First-principles data

Crystal; Space group; System; Method; Remark; Result
the reaction SiHCl3* → SiHCl2* + Cl* on Si-terminated CoSi2(111) precovered with 5.4 Co per nm²; -; 1.12 nm² cell; RPBE//rev-vdW-DF2; "the program warned about an electronic state; DFT didn't follow the whole path"; "reverse activation energy relative to the separately adsorbed products 1.75 eV; transition-state level on the energy profile, with the gas-phase reactant as zero 0.42 eV"
amorphous In-Zn-O with In:Zn = 1:1; -; "Zn atom (bonded to 6 O; 3.70 Å from the defect) at an O vacancy holding one H (charge -1; as H on metal; the missing O was bonded to 1 In and 3 Zn; nearest metals Zn at 2.2 Å, Zn at 2.2 Å, Zn at 2.2 Å, In at 2.3 Å and Zn at 2.7 Å)"; DFT-r2SCAN; "such values missed their lab check; a learned potential made the glass; it may ionize in a larger cell; metals trap two of the electrons, and in HSE06 such forms are almost never as stable as charge +1"; "C_Q(⁶⁷Zn) 9.4 MHz; electric field gradient asymmetry parameter 0.54"
intermediate of the gas-phase protolysis Pt(CH3)2(cod) + PH3 → Pt(CH3)(PH2)(cod) + CH4; -; "singlet, whose only reacting bonds are the old Pt-C and the new Pt-P; cod: 1,5-cyclooctadiene"; ωB97M-V//ωB97X-D3(BJ); not checked against measurements; H − H(separated reactants) at 298 K 45.9 kJ/mol
β-Si3N4; P63/m; C on Si's site next to a vacancy of N, on the N site with 3 Si neighbours at a mean 1.74 Å, net spin 1 μB at charge -2 and 0 μB at charge -3, in a metastable form at charge -3; DFT-HSE06; the same atoms are lower as another defect; "E(2−/3−) - E_VBM 5.62 eV; E_CBM - E(2−/3−) 0.15 eV"
SiH2Cl–H bond-breaking step SiH3Cl* → SiH2Cl* + H* on Si-terminated TaSi2(10-12) with 3.9 N(CH3)2 nm⁻² preadsorbed; -; surface cell area 1.53 nm²; harmonic transition-state theory on rev-vdW-DF2; "this method missed its lab check on clean surfaces' barriers; a pose with a barely broken bond is lower; an adsorbed state may be short-lived; the saddle has no imaginary mode on a rigid slab; the layer rearranges into a higher form than its reference, and a lower one may exist"; "log10 of the forward rate coefficient in s⁻¹ at 200 °C 10.3; log10 of the forward rate coefficient in s⁻¹ at 300 °C 10.4; log10 of the forward rate coefficient in s⁻¹ at 400 °C 10.5"
amorphous In-Zn-O with In:Zn = 1:2; -; "12 O atoms (those within 4 Å of the defect) at an O vacancy (charge 0; the missing O was bonded to 2 In and 2 Zn; nearest metals Zn at 1.7 Å, In at 2.1 Å, In at 2.1 Å, Zn at 2.7 Å and Zn at 3.3 Å)"; DFT-r2SCAN; "not checked against measurements; a learned potential made the glass; it may ionize in a larger cell"; average O 1s XPS binding-energy shift (initial-state approximation, referenced to the same atoms without the defect) 0.04 eV
aluminum nitride (AlN); -; Ag substituting for Al (AgAl), q = +1, S = 3/2, without phonon–carrier scattering, n_def = 1×10²⁰ cm⁻³; HSE06 (partly with r²SCAN force constants) + T-matrix and Boltzmann transport; "the same calculation in r2SCAN missed its lab check on dopants that give free carriers; the defect's scattering is probably a little low; leaves out scattering by the defect's spin or reorientation; from a small supercell, whose images affect the defect strongly"; "average rate of phonon scattering by defects at 2 THz from bond-stiffness changes alone 0.59 ns⁻¹; average rate of phonon scattering by defects at 3 THz from bond-stiffness changes alone 3.6 ns⁻¹; average rate of phonon scattering by defects at 4 THz from bond-stiffness changes alone 15 ns⁻¹; average rate of phonon scattering by defects at 6 THz from bond-stiffness changes alone 200 ns⁻¹; average rate of phonon scattering by defects at 8 THz from bond-stiffness changes alone 110 ns⁻¹; average rate of phonon scattering by defects at 12 THz from bond-stiffness changes alone 130 ns⁻¹"
amorphous mixed oxide of indium, gallium and zinc in the atomic proportions 3:2:1; -; "O atom (bonded to 3 In and 1 Zn; 2.85 Å from the defect) at an O vacancy (charge +2; the missing O was bonded to 1 In, 1 Ga and 1 Zn; nearest metals In at 2.2 Å, Ga at 2.5 Å, Zn at 2.7 Å, Zn at 2.7 Å and In at 3.5 Å)"; HSE06 on r²SCAN geometries; "such values missed their lab check; a learned potential made the glass"; C_Q(¹⁷O) 3.43 MHz
SiO2/GaN (polar faces); -; "N atom (bonded to 4 Ga at 1.88 to 1.98 Å; 2.8 Å from the defect's centre; 1.4 Å into the GaN from the interface at the Ga face (0001) of GaN) at an O vacancy with added F (charge +1; 1.0 Å into the amorphous SiO2 from the interface at the Ga face (0001) of GaN) in a stack"; PBEsol ΔSCF on HSE06 geometries; "atoms' shifts narrowly missed their lab check; one small model of the interface"; "N 1s chemical shift relative to the same atom in the absence of the defect 1.08 eV; initial-state contribution to the N 1s core-level shift relative to the same atom without the defect 1.16 eV; final-state relaxation contribution to the N 1s BE shift vs. the same atom with no defect -0.08 eV"
Pd/1T-PtS2 monolayer (single adatom); -; -; DFT-PBEsol; the same calculation in r2SCAN+rVV10 missed its lab check on metal adatoms; ΔE_ads from the free atom (negative = exothermic) -2.828 eV
originally adsorbate-free Si(111) in the (2×2) adatom/rest-atom reconstruction, with 5.2 I nm⁻² added by adsorption; -; 1.53 nm² surface cell; r²SCAN+rVV10; "a rebuilt layer, which a real surface needn't reach; this method missed its lab check on level shifts"; shift of the vacuum level from the unmodified surface, relative to the potential deep in the slab 0.23 eV
amorphous mixed oxide of indium, gallium and zinc in the atomic proportions 2:1:3; -; "Ga atom (with a share of the trapped electrons; neighbours O at 1.83, 1.94 and 1.98 Å; nearest metal In at 2.70 Å; 3.02 Å from the defect) at an O vacancy holding one H (charge -1; as H on metal; the missing O was bonded to 2 In, 1 Ga and 1 Zn; nearest metals In at 2.0 Å, In at 2.2 Å, Zn at 2.5 Å, Ga at 3.0 Å and Zn at 3.1 Å)"; HSE06 on r²SCAN geometries; "such values missed their lab check; a learned potential made the glass; metals trap two of the electrons, and in HSE06 such forms are almost never as stable as charge +1"; "gallium-71 quadrupolar coupling C_Q 26.4 MHz; electric field gradient asymmetry parameter 0.83"